Computed values

formula	symmetry	theory	remark	E_form [eV atom⁻¹]
orthorhombic Pt2TaW3	Cmmm, No. 65	PBEsol	-	-0.19
Cd3SnO	Pm-3m	RPA@r2SCAN	doubtful: it includes the strain energy of another functional's geometry	-0.22
orthorhombic Ge4Pt4Zr3	Immm, No. 71	PBEsol	-	-0.87
triclinic C5H4N2O3Te2	P-1, No. 2	rVV10	doubtful: the cell isn't fully relaxed	-0.29
hexagonal Ga3Pd2	P63/mmc, No. 194	rMS-RPBEl	-	-0.48
CaPdAgSi2	I-4m2	HSE06	doubtful: it includes the strain energy of another functional's geometry	-0.52
rhombohedral Ba4BiO6	R-3c, No. 167	MS-PBEl	doubtful: it includes the strain energy of another functional's geometry	-2.16
tetragonal Ga5IrTi	P4/mmm, No. 123	r2SCAN	-	-0.42
tetragonal AlAsPSc	I41md, No. 109	PBEsol	-	-0.79
tetragonal InMnRh2	P4/mmm, No. 123	RPA@PBEsol	doubtful: it includes the strain energy of another functional's geometry	-0.43
monoclinic AsGaNa	C2/m, No. 12	PET-OMat-S (machine-learned potential)	-	-0.39
orthorhombic Ag2AlBaSe4	I222, No. 23	HSE06	doubtful: it includes the strain energy of another functional's geometry	-0.97
Ga3In2N4Sb	Cm	MACE-MPA-0 (machine-learned potential)	-	-0.07
MnAg3	I4/mmm	HSE06	not the ground state; doubtful: it includes the strain energy of another functional's geometry	0.01
triclinic O8Pb5Sn	P-1, No. 2	rev-vdW-DF2	-	-1.30
hexagonal AgAlMg3PtY3	P-6, No. 174	WC	doubtful: it includes the strain energy of another functional's geometry	-0.54
cubic CS2 (carbon disulphide)	Pa-3, No. 205	r2SCAN+rVV10	-	1.59
Hf6PtAl2	P-62m	LAK	doubtful: it includes the strain energy of another functional's geometry	-0.53
rhombohedral Ge3Sb2Se2Te4	R3m, No. 160	MACE-MPA-0 (machine-learned potential)	doubtful: it includes the strain energy of another functional's geometry	-0.13
tetragonal AlH5K2	P4/mmm, No. 123	vdW-DF-cx	-	-0.35
monoclinic Fe2Ni2PdPt2	C2/m, No. 12	r2SCAN	doubtful: it includes the strain energy of another functional's geometry	-0.17
tetragonal As2Si2TaV	P4mm, No. 99	HSE06	-	-0.57
monoclinic AsClSe	P21/m, No. 11	vdW-DF2	-	-0.46
tetragonal AuNi2Ti2	P4/mbm, No. 127	r2SCAN	doubtful: it includes the strain energy of another functional's geometry	-0.48
monoclinic C4H6O	C2/c, No. 15	LDA	-	-0.25
Al3B5Sb5As3	P3m1	LDA	-	0.29
orthorhombic As3CsMg2Sn2	Pmmm, No. 47	revTPSS	doubtful: it includes the strain energy of another functional's geometry	-0.35
tetragonal PtSn2	I4/mcm, No. 140	BEEF-vdW	doubtful: it includes the strain energy of another functional's geometry	-0.27
KAc2OsSe6	Fm-3m	LDA	doubtful	-0.79
cubic P4Se8Si	F-43m, No. 216	PBEsol	-	-0.07
orthorhombic GaNiTa	Cmcm, No. 63	r2SCAN	-	-0.30
YAu3As2	C2/m	WC	doubtful: it includes the strain energy of another functional's geometry	-0.34